DFT results

At the rev-vdW-DF2 level, a pseudomorphic Nb film on the bare MgO(100) surface (remark: the same calculation in r2SCAN+rVV10 missed its lab check on wetting; the program warned about an electronic state) shows a first-layer binding energy per atom with respect to isolated gas-phase atoms (positive if bound) of 5.26 eV.

At the HSE06 hybrid DFT level, interstitial N in In4AsP3 (space group P-43m) (an ordered alloy) shows a nearest-neighbour N–P distance, charge state 0 of 1.62 angstrom.

At the ωB97M-V//ωB97X-D3(BJ) level, ion-pair production in the gas phase (e + TeHBr → TeBr⁺ + H⁻ + e) (remark: not checked against measurements) shows a thermochemical onset at 0 K of 10.48 eV.

According to PBE0-D3(BJ), gaseous Fe(triaz)2 (triaz: 1,3-diisopropyltriazenido) has a Fe-N bond distance, center to ligand of 2.031 angstrom, a central Fe atomic charge from intrinsic atomic orbitals of 1.12 e and a q_Bader(Fe), central atom of 1.30 e.

At the ωB97M-V/SMD//B3LYP-D4 level, the aqueous cleavage of the Si-Cl bond of Si(OSiH3)(OH)2-Cl (a cluster model of SiO2 with leftover Cl) by HF (extra explicit waters: 3, etchant: 1 M, mechanism: associative) (remark: this method missed its lab check) shows a ΔGRC relative to isolated reactants (T = 25 °C) of 21.5 kJ mol⁻¹, a ΔG‡(TS1) relative to separated reactants (Si–F formation + 2 H transfers, 25 °C) of 43.1 kJ mol⁻¹, a ΔG of the adduct intermediate with respect to the separate reactants at 25 °C of 15.9 kJ mol⁻¹, a Gibbs energy of the Si–Cl cleavage transition state (TS2) at 25 °C measured from the reactants at infinite separation of 16.5 kJ mol⁻¹ and a relative Gibbs energy of the post-reaction complex (25 °C, separated reactants as zero) of -29.6 kJ mol⁻¹.

According to transition-state theory on rev-vdW-DF2//r²SCAN+rVV10, MoO2Cl2 adsorbed on a full inhibitor layer of isopropanol (bound by iPrOH → C3H7O* + ½ H2; 3.9 per nm²), less one molecule per cell, on clean molybdenum (110) surface (A = 1.54 nm² per cell) (remark: not checked against measurements; the inhibitors move aside, over an unknown barrier; with estimated vibrations) has an Arrhenius desorption activation energy of the intact molecule at 400 °C of 3.91 eV, a log10 of the first-order rate constant for molecular desorption in s⁻¹ at 250 °C of -19.6, a log10 of the first-order rate constant for molecular desorption in s⁻¹ at 400 °C of -11.1 and a log10 of the first-order rate constant for molecular desorption in s⁻¹ at 550 °C of -5.8.

At the DFT (PBEsol) level, B1-phase Al₀.₇₅Sc₀.₂₅N with Y occupying 4.17% of cation sites (zero stress, one Al₃₄Sc₁₂Y₂N₄₈ special quasirandom structure (SQS)) (remark: not checked against measurements) shows an a-axis lattice parameter of 4.216 angstrom.

According to ωB97M-V//PBE0-D3(BJ), gaseous Mn(OAc)2 has a ground-state spin multiplicity of 6.

According to ωB97X-D3(BJ), gaseous Al(tBu)Cl2⁺ (doublet, cation of: (tert-butyl)dichloroaluminium) has an Al partial atomic charge (Hirshfeld) of 0.62 e, a t-butyl Hirshfeld charge of 0.57 e, a charge on each chlorine atom by Hirshfeld partitioning of -0.09 e, a net Hirshfeld spin population at the Al site of 0.14, a Hirshfeld spin population on the tert-butyl ligand of 0.80 and a Hirshfeld spin population on each Cl atom of 0.03.

According to RPBE-D3//r²SCAN+rVV10, HBr adsorbed on β-Si3N4(0001) with 6.0 NH2 and 6.0 NH per nm² (coverage 0.67 per nm², reacted: split into Br (unbound) and H (on N), 1 Br-H bond opened) (remark: not checked against measurements; other products may be lower) has an energy of reactive adsorption from the gas phase, negative for exothermic adsorption of -1.16 eV.

According to transition-state theory with Eckart tunneling on r²SCAN-D4//ωB97X-D3(BJ), the gas-phase abstraction Ni(acac)2 + Cl → Ni(CH3C(O)CHC(CH2)O)(acac) + HCl (acac: acetylacetonate) (remark: not checked against measurements; a ground state's spin is unsure) has a log₁₀ of the second-order rate constant (cm³ molecule⁻¹ s⁻¹) in the infinite-pressure limit at 100 °C of -9.4, a log₁₀ of the second-order rate constant (cm³ molecule⁻¹ s⁻¹) in the infinite-pressure limit at 200 °C of -9.4, a log₁₀ of the second-order rate constant (cm³ molecule⁻¹ s⁻¹) in the infinite-pressure limit at 300 °C of -9.3 and a log₁₀ of the second-order rate constant (cm³ molecule⁻¹ s⁻¹) in the infinite-pressure limit at 400 °C of -9.3.

At the HSE06-D3//r²SCAN+rVV10 level, AlCl₃ on the rutile SnO₂ (110) surface, bare (non-dissociative adsorption, θ = 0.78 nm⁻²) (remark: not checked against measurements; partly dissociated, with a bond stretched by over 18%; depends on the slab's thickness; counts from the monomer, though the vapour can be largely dimers) shows a ΔE_ads (negative means binding) of -3.59 eV.

According to HSE06 on r²SCAN geometries, an In atom (with a share of the trapped electrons; neighbours O at 2.04, 2.13, 2.21 and 2.25 Å; nearest metal In at 2.81 Å; 2.24 Å from the defect) at an O vacancy (charge 0; the missing O was bonded to 4 In; nearest metals In at 2.2 Å, In at 2.2 Å, In at 2.4 Å, In at 2.4 Å and In at 3.1 Å) in amorphous oxide with a metal composition of In:Ga:Zn = 4:2:3 (remark: such values missed their lab check, which had only other elements; a learned potential made the glass) has a ¹¹⁵In NMR quadrupolar coupling parameter C_Q of -153 MHz and an asymmetry parameter of the nuclear quadrupole interaction of 0.69.

According to r2SCAN meta-GGA, an O atom (bonded to 1 In, 2 Ga and 1 Zn; to 2 Ga and 1 Zn without the defect; 3.25 Å from the defect) at an O vacancy (charge +2; the missing O was bonded to 1 In, 2 Ga and 1 Zn; nearest metals In at 2.3 Å, Zn at 2.3 Å, Ga at 2.4 Å, Ga at 2.7 Å and Ga at 2.9 Å) in amorphous InGaZnO4 (remark: not checked against measurements; a learned potential made the glass; includes a lasting rearrangement of the glass; without the cell's charged background, about 0.2 eV higher per unit of positive charge; with the core hole its sign may differ) has an initial-state ΔBE(O 1s) vs. the O mean in the defect-free film of 0.19 eV and an O 1s binding energy shift in the initial-state approximation, relative to the same atom without the defect of -0.40 eV.

According to PBEsol on r²SCAN geometries, iron on the iridium sublattice at the γus configuration for (111) slip by 1/6[112̄] in iridium (space group Fm3̄m) (remark: not checked against measurements) has a ΔE_seg (site adjacent to the fault plane, nearest position, negative = segregation favored) of -0.059 eV.

At the r²SCAN + Boltzmann transport with electron-phonon scattering level, rock-salt tin monophosphide (space group Fm3̄m) (remark: this method missed its lab check) shows a phonon contribution to the electrical resistivity at 295 K of 9.08 micro-ohm cm and an electron mean free path λ at 295 K, from the ρλ product and the phonon-limited resistivity of 10.1 nm.